Simulation summary

- Ir2Co3PtAl2 in Pmmm, #47: GGA-PBEsol (remark: without LO-TO splitting) highest phonon wavenumber at q = 0 (without LO–TO splitting) 344 cm-1
- CsNa2SbSe4 in I-42m, #121: r²SCAN hole effective mass (harmonic mean over directions) 1.687 m0
- PbZn2SeTe2 in P3m1: HSE theoretical lowest direct bandgap 1.646 eV
- KMgBiBr6 in P312, #149, pressure: 3 GPa: TASK hole effective mass (harmonic mean over directions) 2.736 m0